Calculated properties

Calculations on a surface N atom (bonded to 3 Ga, and to C of the adsorbate; level with the adsorbate-free surface's top heavy atom) beside intact adsorbed RuCp2 on bare GaN(10-10) (coverage 1.01 per nm²) with r²SCAN+rVV10 (remark: partly dissociated, with a bond stretched by over 18%) yield a minimum N–Ga bond length of 1.94 Å, a longest N–Ga bond of 2.02 Å and a distance from surface N to the bonded C atom of the adsorbate of 1.48 Å.